First-principles data

H elimination from AlH3(N(CH3)3)* on Mo(110) precovered by 10.7 F/nm², yielding AlH2(N(CH3)3)* + H*, lateral cell area: 1.12 nm² | harmonic transition-state theory on rev-vdW-DF2 (remark: this method missed its lab check on clean surfaces' barriers; the layer has a lower arrangement that the search missed; the layer rearranges into a higher form than its reference, and a lower one may exist; may be too fast, as any rise to the separated fragments isn't counted) | log10 of the reactive uptake coefficient at 300 °C, excluding site blocking by the layer: 0.0
reaction Rh(cod)(Cp)* → Rh(cyclo[CCH2CH2CHCHCH2CH2CH])(Cp)* + H* on Rh(211) precovered with 1.1 (Cp) per nm², 1.78 nm² cell, cod: 1,5-cyclooctadiene | harmonic transition-state theory on optB88-vdW//rev-vdW-DF2 (remark: the same calculation in rev-vdW-DF2 missed its lab check on clean surfaces' barriers; may be too fast, as any rise to the separated fragments isn't counted) | log10 of the reactive uptake coefficient at 300 °C, excluding site blocking by the layer: 0.0
elementary step HCOOH* → COOH* + H* on F-covered Ru(0001) with 11.8 preadsorbed F atoms per nm², lateral cell area: 1.02 nm² | harmonic transition-state theory on rev-vdW-DF2 (remark: this method missed its lab check on clean surfaces' barriers; any barrier to entering the layer is left out) | log10 of the reactive uptake coefficient at 300 °C, excluding site blocking by the layer: -6.2
reaction Ni(acac)2* → Ni(acac)* + acac* on Al/Ni-terminated NiAl(110) precovered with 21.9 Ni per nm², 1.64 nm² cell, acac: acetylacetonate | harmonic transition-state theory on RPBE//rev-vdW-DF2 (remark: may include the slab's own magnetism; only an estimate, as no saddle converged; may be too fast, as any rise to the separated fragments isn't counted) | log10 of the reactive sticking coefficient at 300 °C: -6.8